With MEAM (force field), we obtain for FeCoNi2 [P-3m1] a lowest zone-center optical phonon frequency (negative if imaginary) of 95.38 cm^-1.

Calculations on a neutral As-on-Ti antisite defect in a sheet of Ti2SiAsTe2 (24-atom host supercell, chemical potentials taken from the elemental phases) with HSE06 hybrid DFT (remark: doubtful: it includes the strain energy of another functional's geometry) yield a formation enthalpy of 3.75 eV.

With BEEF-vdW, we obtain for BaNiGa2 [R-3m] a DOS within ~0.2 eV of EF of 0.766 states/eV per atom and a mean Fermi speed of 4.287 10⁵ m/s.

With HSE06 hybrid DFT, we obtain for the (11-20) surface of Cs5AuAs2 [R-3m] (6.1 Å thick film) a computed band-gap energy of 0.32 eV.

With DFT (PBEsol), we obtain for Mn3Cr3Fe5Si5 [R3m] (remark: doubtful) a bulk modulus B of 227 GPa.

With r2SCAN meta-GGA, we obtain for the (101) surface of TiAu4 [I4/m] (13.5 Å thick film) a work function of 5.06 eV.

Calculations on Ag4Hg2Sn2S5ClSe2 [P1] (near configuration) with DFT (PBEsol) (remark: doubtful) yield a pair binding energy (negative = bound) of -0.956 eV.

With HSE06 hybrid DFT, we obtain for a neutral In-on-Y antisite in Y3PtAuAgIn3 [P3] (27-atom cell, from the pure elements) (remark: doubtful: it includes the strain energy of another functional's geometry) a formation enthalpy of 2.09 eV.

Calculations on the (110) surface of Zn2OS [I-42d] (5.2 Å thick film) with HSE06 hybrid DFT yield a computed band-gap energy of 3.14 eV. In experiments on ZnO0.5S0.5 (alloy), the band gap is 2.6 eV (films by pulsed laser deposition and ALD).

With rev-vdW-DF2, we obtain for Se8Te3O [C2] (remark: doubtful: the cell and its end members may not have kept one structure) a ΔH_mix relative to Se2Te (C2) and Se2O (C2) of 56.57 meV/atom.

With vdW-DF3-opt1, we obtain for Rb4ZnCdPbSn [Cm] (remark: doubtful: the gap is so narrow that the bands may be inverted) a hole conductivity effective mass (directional harmonic mean) of 0.885 m0.

Calculations on a neutral As vacancy defect in Hf6PdAs2 [P31m] (27-atom host supercell, chemical potentials taken from the elemental phases) with OFR2 (remark: doubtful: it includes the strain energy of another functional's geometry) yield a formation enthalpy of 4.75 eV.